First-principles data

K2HBr5 (P2/m) | r2SCAN+rVV10 | density ρ 2.99 g/cc | crystal binding energy relative to isolated atoms 2.51 eV/atom